A neutral S-site vacancy (VS) in BiSbS<sub>3</sub> (Pnma) was studied in r2SCAN+rVV10, where its total magnetic moment difference (cell with one vacancy minus perfect cell) equals 0.00 Bohr magnetons.
A neutral Te vacancy in KBaCaYTe4 (P2/m) was studied in r2SCAN+rVV10, where its total magnetic moment difference (cell with one vacancy minus perfect cell) equals 0.96 Bohr magnetons.
A neutral Os-site vacancy (VOs) in Er<sub>2</sub>OsPd (Fm-3m) was studied in r2SCAN meta-GGA (remark: 4f moments left out), where its total magnetic moment difference (cell with one vacancy minus perfect cell) equals 0.00 Bohr magnetons.
Within r2SCAN meta-GGA, a neutral Al-site vacancy (VAl) in Sc<sub>6</sub>Al<sub>4</sub>N<sub>3</sub> (C2/m) is found to have a total magnetic moment difference (cell with one vacancy minus perfect cell) of 0.00 Bohr magnetons.
Within r2SCAN meta-GGA, a neutral V vacancy in VBO4 (I41/amd) is found to have a total magnetic moment difference (cell with one vacancy minus perfect cell) of 1 Bohr magnetons.
Within r2SCAN meta-GGA, a neutral O vacancy in KSr5Mn6O18 (P63/mcm) is found to have a total magnetic moment difference (cell with one vacancy minus perfect cell) of 0.00 Bohr magnetons.
Within r2SCAN meta-GGA, a neutral Se-site vacancy (VSe) in Tl<sub>2</sub>SrSe<sub>2</sub> (R-3m) is found to have a total magnetic moment difference (cell with one vacancy minus perfect cell) of 0.00 Bohr magnetons.
A neutral Ni-site vacancy (VNi) in Fe<sub>4</sub>Ni<sub>3</sub>Pt<sub>2</sub> (I4/mmm) was studied in r2SCAN meta-GGA, where its total magnetic moment difference (cell with one vacancy minus perfect cell) equals -0.09 Bohr magnetons.